DFT results

the aqueous cleavage of the Sn-O bond of Sn(OH)3-OGa(OH)2(H2O) (a cluster model of an oxide of In, Ga, Zn or Sn, such as IGZO or ITO) by H2O2 (keeping its O-O bond) (+3 explicit H₂O, c(etchant) = 1 mol/L, metal first coordinates the entering group, alternative to the most favorable path found) was studied in PBE0-D3(BJ)/SMD//B3LYP-D4 (remark: this method missed its lab check; the metal has fewer neighbors than in many solids, so may react far more easily than its film; the metal may hold too few waters; ωB97M-V's barriers on metals are below measured ones; forms with a further bridge, which can be much lower, were left out), where its maximum Gibbs energy rise from the reactants or any minimum to a later transition state at 25 °C equals 44.2 kJ/mol.
An O atom (bonded to 3 Ga; 3.76 Å from the defect) at an O vacancy holding two H (charge +2; as one H on metal and a hydroxyl; the missing O was bonded to 2 Ga and 2 Zn; nearest metals Ga at 1.8 Å, Zn at 2.2 Å, Ga at 2.3 Å, Zn at 2.5 Å and Ga at 3.2 Å) in amorphous GaZnO_x (Ga/Zn = 5/1) was studied in r²SCAN (remark: not checked against measurements; a learned potential made the glass; without the cell's charged background, about 0.2 eV higher per unit of positive charge; with the core hole its sign may differ), where its ΔE_B(O 1s, initial state) with respect to the pristine-film O average equals -0.13 eV and its initial-state ΔBE(O 1s) vs. the same atom without the defect equals 0.17 eV.
anatase TiO2 co-doped with 1 Ba and 2 Ta on Ti sites per 16 formula units (most stable configuration found, fully relaxed cell, P1 symmetry, ideal anatase axes with a ≤ b) was studied in r2SCAN+rVV10 (remark: not checked against measurements; includes local shifts around the defects), where its mean Ti polar displacement ⟨u_a⟩ equals 0.018 angstrom, its average polar displacement of Ti along b equals 0.018 angstrom and its average polar displacement of Ti along c equals 0.005 angstrom.
Within harmonic transition-state theory on r2SCAN+rVV10//rev-vdW-DF2, C2H4* → 2 CH2* on Si-terminated CoSi2(111) (remark: the same calculation in rev-vdW-DF2 missed its lab check on barriers; the barrier may be too low, as DFT didn't follow the whole path) is found to have a log10 of the rate constant of the forward reaction in s⁻¹ at 200 °C of 5.8, a log10 of the rate constant of the forward reaction in s⁻¹ at 300 °C of 7.1, a log10 of the rate constant of the forward reaction in s⁻¹ at 400 °C of 8.0, a log10 of the reverse rate coefficient in s⁻¹ per surface site at 300 °C, for unit coverages of the reacting species of 6.1 and a log10 of the reactive uptake coefficient per gas-surface collision at T = 300 °C of -0.8.
Within HSE06 on r2SCAN geometries, a Zn atom (bonded to 4 O; 3.52 Å from the defect) at an O vacancy (charge +2; the missing O was bonded to 3 In and 1 Zn; nearest metals In at 2.2 Å, In at 2.4 Å, In at 2.8 Å, In at 3.3 Å and Zn at 3.5 Å) in InGaZnO4 (amorphous, low density, 5.53 g/cm³) (remark: such values missed their lab check; a learned potential made the glass; includes a lasting rearrangement of the glass; the sign means little, as η is near 1) is found to have a ⁶⁷Zn quadrupolar coupling constant C_Q of -22.4 MHz.
Within r2SCAN+rVV10, wurtzite AlN with Ga on 83.3% of the cation sites (stress-free, one quasi-random Ga40Al8N48 cell, lowest unconstrained path found for polarization reversal in 48 formula units) (remark: not checked against measurements) is found to have a switching barrier E_b of 117.0 meV per formula unit.
Within r2SCAN with HSE06 band edges, the Ni_i defect in tetragonal hafnia (remark: a lower state may be missing; less sure for a partly filled d or f shell; a charge may not be stable; the host's gap may be too narrow) is found to have a (3+/4+) defect level above the top of the valence band of 1.79 eV, a (3+/4+) defect level below the bottom of the conduction band of 4.58 eV, a (2+/3+) defect level above the top of the valence band of 1.85 eV and a (2+/3+) defect level below the bottom of the conduction band of 4.51 eV.
Within transition-state theory on rev-vdW-DF2//r2SCAN+rVV10, the reaction N-H* + SiH2Cl2 → N-SiH2Cl* + HCl (first ligand exchange) on (0001) surface of β-Si3N4 covered by 6.0 NH2 and 6.0 NH per nm² (surface supercell of 1.50 nm²) (remark: r2SCAN+rVV10 missed its lab check on barriers; the products lie above the transition state; the saddle may be that of another motion) is found to have a log₁₀ of the rate of crossing the barrier from the gas, per free site, in s⁻¹, at p = 1 Torr and T = 100 °C of 1.3, a log₁₀ of the rate of crossing the barrier from the gas, per free site, in s⁻¹, at p = 1 Torr and T = 200 °C of 1.0, a log₁₀ of the rate of crossing the barrier from the gas, per free site, in s⁻¹, at p = 1 Torr and T = 300 °C of 0.8, a log₁₀ of the rate of crossing the barrier from the gas, per free site, in s⁻¹, at p = 1 Torr and T = 400 °C of 0.7, a log10 k_ads→TS (k in s⁻¹) at 100 °C of 8.7 and a log10 k_ads→TS (k in s⁻¹) at 200 °C of 9.5.
a single gas-phase pair of neutral Si and Co atoms (lowest-lying state found, unrestricted orbitals) was studied in scalar-relativistic r2SCAN, where its expectation value of the total spin-squared operator S² at r = 1.1 Å equals 0.75, its expectation value of the total spin-squared operator S² at r = 1.2 Å equals 0.76, its expectation value of the total spin-squared operator S² at r = 1.3 Å equals 0.76, its expectation value of the total spin-squared operator S² at r = 1.4 Å equals 0.76, its expectation value of the total spin-squared operator S² at r = 1.5 Å equals 0.79 and its expectation value of the total spin-squared operator S² at r = 1.6 Å equals 0.83.
Within B2GP-PLYP-D3(BJ)//ωB97X-D3(BJ), the gas-phase dissociation V(SH)2 → V(SH) + SH (remark: not checked against measurements) is found to have a 0 K bond dissociation energy of 3.52 eV.
Cleavage on the (100) plane of magnesium fluoride [P42/mnm] (rutile phase, fluorine termination on both faces, cut through a 0.49 Å interlayer gap) was studied in r²SCAN (remark: on a k-mesh that may miss the band edges), where its theoretical energy gap E_g with the separation across the cleavage plane rigidly increased by 0.15 Å equals 8.02 eV, its theoretical energy gap E_g with the separation across the cleavage plane rigidly increased by 0.3 Å equals 7.87 eV, its theoretical energy gap E_g with the separation across the cleavage plane rigidly increased by 0.45 Å equals 7.70 eV, its theoretical energy gap E_g with the separation across the cleavage plane rigidly increased by 0.49 Å equals 7.65 eV, its theoretical energy gap E_g with the separation across the cleavage plane rigidly increased by 0.6 Å equals 7.54 eV and its theoretical energy gap E_g with the separation across the cleavage plane rigidly increased by 0.8 Å equals 7.36 eV.
Slip by 1/3[-12-10] on (10-10) in germanium [P63/mmc] (short-spacing cut, adjacent atomic layers separated by 1.15 Å) was studied in LDA on r2SCAN geometries (remark: not checked against measurements), where its unstable stacking fault energy γ_usf with in-plane relaxation also allowed equals 1754 mJ/m².
Within r2SCAN+rVV10//rev-vdW-DF2, the reaction of surface-bound MoO(OH)Br2 with one hydrogen adatom that leaves MoOBr2 and H2O adsorbed on the Mo/N-terminated (001) face of beta-phase Mo2N (remark: the same calculation in rev-vdW-DF2 missed its lab check; the saddle is only one stage's, and another may be higher; DFT didn't follow the whole path) is found to have an E_a relative to separately adsorbed reactants of 2.09 eV.
2H-stacked MoTe2 (P63/mmc) in which tantalum substitutes for 3.12% of the molybdenum atoms (impurity density 4.1×10²⁰ cm⁻³) (layered crystal in bulk form, neutral dopant superlattice, r2SCAN+rVV10 cell parameters of the undoped host, SOC excluded) was studied in TASK on r2SCAN+rVV10 geometries (remark: not checked against measurements), where its number of free holes contributed by each dopant atom equals 1.
The Bi_Si defect in zinc-blende Ge0.5Si0.5 (ordered approximant, net defect charge +1 e, e-ph scattering omitted) was studied in HSE06 (partly with r2SCAN force constants) + T-matrix and Boltzmann transport (remark: the same calculation in r2SCAN missed its lab check on dopants that give free carriers; from a small supercell, whose images affect the defect strongly; the real, disordered material conducts heat much less well), where its lattice thermal conductivity at 300 K for a defect concentration of 1 × 10¹⁷ cm⁻³ equals 130 W m⁻¹ K⁻¹, its κ_lat(300 K) at a defect concentration of 1×10¹⁸ cm⁻³ equals 116 W m⁻¹ K⁻¹, its κ_L at 300 K with 1 × 10¹⁹ defects/cm³ equals 85.4 W m⁻¹ K⁻¹, its κ_latt(300 K) at a defect concentration of 1×10²⁰ cm⁻³ equals 40.8 W m⁻¹ K⁻¹ and its 300 K lattice thermal conductivity at a defect density of 1E21 cm-3 equals 12.9 W m⁻¹ K⁻¹.
The reaction F(g) → F(surface) on GaN(10-10) + 6.1 F/nm² (adsorbed on the bare surface) (cell area 0.99 nm²) was studied in HSE06//r2SCAN+rVV10 (remark: not checked against measurements; a rebuilt layer, which a real surface needn't reach), where its integral reaction energy at this coverage, averaged from zero coverage equals -3.95 eV.
Within r2SCAN on PBEsol geometries, antisite disorder in trichromium silicide [Pm-3n] (degree of long-range order η = 0.75, 1 for perfect order, 0 for a random alloy) is found to have an approx. Cr share of PDOS(E_F) of 100 % and an approx. Si share of PDOS(E_F) of 0.0 %.
a single gas-phase pair of neutral As and La atoms (lowest-lying state found, unrestricted orbitals) was studied in scalar-relativistic CCSD(T) (remark: unlike r2SCAN's), where its N_α − N_β at R = 1.5 Å equals 0.00.
Within LAK on r2SCAN geometries, a Zn atom (bonded to 5 O; to 4 O without the defect; 3.77 Å from the defect) at an O vacancy (charge 0; the missing O was bonded to 2 In and 2 Zn; nearest metals Zn at 1.6 Å, In at 1.7 Å, In at 2.4 Å, Zn at 2.4 Å and Zn at 3.7 Å) in amorphous indium gallium zinc oxide with an atomic ratio of In:Ga:Zn = 2:1:3 (remark: such values missed their lab check; a learned potential made the glass) is found to have a ⁶⁷Zn quadrupolar coupling constant C_Q of -17.4 MHz.
The Mg_Si–N_O center in quartz (silicon dioxide) [P3221] (charge +2, spin 1/2, about C1 symmetry, nucleus: O with 1 N at 1.47 Å, 1 Si at 1.70 Å and 1 Mg at 2.00 Å, 1.47 Å from the atom with the most spin) was studied in HSE, where its ¹⁷O isotropic hyperfine coupling constant equals -6.04 MHz, its anisotropic ¹⁷O hyperfine coupling constant b (A∥ = a + 2b) equals -11.3 MHz, its ¹⁷O quadrupole coupling constant equals -10.5 MHz, its η_EFG equals 0.63, its spin density integrated over the atom's Voronoi cell equals 0.050 electrons and its atomic s spin population ρ_s (PAW sphere) equals 0.001 electrons.
Within GGA-PBEsol, Zn-Si co-doped wurtzite AlN with 12.5% Zn and 12.5% Si on the cation sites (σ = 0, single SQS configuration, Al36Zn6Si6N48) is found to have a longitudinal sound velocity v_33^D of 10.15 km/s.
Within optB88-vdW//PBE0-D3(BJ), the gas-phase reaction Si(CH3)3(OH) → Si(CH3)2(OH) + CH3 (remark: not checked against measurements) is found to have a ΔH_298K of reaction of 366.7 kJ/mol.
gaseous Pt(MeCp) (name: (methylcyclopentadienyl)platinum) was studied in B2GP-PLYP-D3(BJ)//ωB97X-D3(BJ) (remark: not checked against measurements; includes a large, rough spin-orbit shift), where its anion vertical detachment energy (after anion rearrangement) equals 1.97 eV.
the Σ13 (31-40) twin boundary in WC-type MoP was studied in r²SCAN, where its shortest Mo-Mo contact equals 3.03 angstrom, its smallest distance between an molybdenum atom and any phosphorus atom equals 2.30 angstrom and its shortest P-P contact equals 2.62 angstrom.
Within HSE06 on r2SCAN+rVV10 geometries, Pca2₁ HfO2 with Y on 12.5% and Nb on 12.5% of the cation sites (zero stress, single Hf24Y4Nb4O64 SQS cell, homogeneous polarization switching with polar and spacer layers interchanged) (remark: another path to the same state is lower) is found to have a theoretical band gap E_g (at the transition state) of 5.07 eV.
Within TASK, Rh2Si [Pnma] (remark: not checked against measurements) is found to have a Fermi surface area (both spin channels included) of 22.2 Å⁻², an average Fermi velocity of 2.92 ×10⁵ m/s and a N(E_F) of 0.778 states/(eV atom).
the gas-phase dissociative electron attachment e⁻ + TiCp(OH)3 → TiCp(OH)2 + OH⁻ was studied in ωB97M-V//ωB97X-D3(BJ) (remark: not checked against measurements), where its thermochemical threshold at 0 K equals 2.13 eV.
Within DD-r2SCAN, the Hg_In defect in bixbyite indium(III) oxide [Ia-3] (most stable configuration of each charge state) (remark: the supercell may bias an open shell's anisotropy; not checked against measurements) is found to have a lowest (most negative or least positive) strain derivative of the formation energy among defect orientations, (001) biaxial tension, q = 0 of -66 meV/%, a maximum dE_f/dε over defect orientations for biaxial tensile strain in the (001) plane, charge state 0 of -35 meV/%, a strain sensitivity of the defect formation energy under [110] uniaxial tensile stress, signed minimum over orientations (q = 0) of -39 meV/% and a strain derivative of the defect formation energy for uniaxial stress along [110] (tensile strain positive), charge state 0, maximum over defect orientations of 14 meV/%.
a regular Si-O bond near the interface of SiO2 on GaN(1-100) (1.3 Å into the amorphous SiO2 from interface 1, total charge 0, reaction: Si-O + H2 → Si-H + H-O) was studied in r2SCAN + transition-state theory with a kT/h prefactor (remark: one path at one site in one model; not checked against measurements), where its log10(k_f/s⁻¹) with zero-point energy correction at 125 °C equals -24.8, its log10(k_f/s⁻¹) with zero-point energy correction at 400 °C equals -9.2, its log10(k_rev/s⁻¹) with zero-point energy correction at 125 °C equals -2.6 and its log10(k_rev/s⁻¹) with zero-point energy correction at 400 °C equals 4.0.
B trapped at a vacancy of Ru in RuSi [Pm-3m] was studied in PBEsol on rescaled r2SCAN geometries (remark: not checked against measurements), where its log10 of the vacancy concentration per host atom required to trap 50% of the B at 100 °C equals -11.0, its log10 of the vacancy concentration per host atom required to trap 50% of the B at 400 °C equals -6.7 and its log10 of the vacancy concentration per host atom required to trap 50% of the B at 800 °C equals -4.7.
The band of the Zn-O stretch of O bonded to Mo and Zn (mixed with the skeletal bend at Mo bonded to Cl and four O; one mode per cell) at the reacting site after the step O-H* + MoO2Cl2 → O-MoO2Cl* + HCl on hydroxylated wurtzite ZnO(0001) slab carrying 5.6 bridging OH groups per square nanometer (simulation cell of 1.1 nm²) was studied in r2SCAN+rVV10 (remark: such values missed their lab check in r2SCAN+rVV10; the slab has an unscreened polarization field; the product may have lower forms), where its harm. freq. equals 432 cm-1 and its harmonic wavenumber after deuteration (H → D) equals 434 cm-1.
a single H2O inserted into amorphous In-Ga-Zn oxide (2:1:2 cation ratio) as an intact molecule or an OH pair (at a site beside a void where it rests at charge 0 as two hydroxyls, with O bonded to In at 2.10 Å, In at 2.12 Å, and O bonded to Zn at 2.06 Å, Zn at 2.16 Å, In at 2.32 Å) was studied in r²SCAN (remark: a learned potential made the glass; not checked against measurements, and a related check on crystals missed; one site in one model; includes a lasting rearrangement of the glass), where its total energy of the two-hydroxyl configuration minus that of the molecular configuration equals -0.62 eV.